Simulation summary

## PdV2O6 (C2/c), (021)-oriented surface
r²SCAN+U+rVV10 results
ionization energy: 6.67 eV

## ZnTa2O6 (Pbcn), (100) surface
r2SCAN results
ionization energy: 6.65 eV

## quicklime (CaO) (I4/m), (100)-oriented surface
r2SCAN results
ionization energy: 4.18 eV

## strontium gallium tantalate (Sr2GaTaO6) (I4/m), (121)-oriented surface
r2SCAN results
ionization energy: 5.51 eV

## CsNbWO5F2 (Pmn2_1), (010)-oriented surface
r²SCAN+rVV10 results
ionization energy: 4.37 eV

## BaPbSe2 (C2/c), (001)-oriented surface
r2SCAN results
ionization energy: 4.43 eV

## Cs2GeCl4 (Fmm2), (010)-oriented surface
r²SCAN+rVV10 results
ionization energy: 4.16 eV

## 6H-boron nitride, (11-20)-oriented surface
r²SCAN+rVV10 results
ionization energy: 6.92 eV

## HfB4O8 (Pnma), (011)-oriented surface
r2SCAN results
ionization energy: 7.88 eV

## Rb3AsSe4 (Pnma), (010)-oriented surface
r2SCAN results
ionization energy: 4.09 eV

## 4H-ZnS (P63mc), (11-20) surface
r2SCAN results
ionization energy: 6.39 eV
lab value: ZnS (phase not stated): ionisation energy = 7.6 eV

## SiCl2 (Pnma), (001) surface
r²SCAN+rVV10 results
ionization energy: 6.18 eV

## sinhalite (MgAlBO4), (010)-oriented surface
r2SCAN results
ionization energy: 5.12 eV

## CaMgCd2S4 (Pc), (010)-oriented surface
r²SCAN+rVV10 results
ionization energy: 5.75 eV

## Ba3Hf5O13 (Pmma), (001) surface
r2SCAN results
ionization energy: 5.04 eV

## CaNb2Se4 (Pbcm), (010) surface
r2SCAN results
ionization energy: 1.45 eV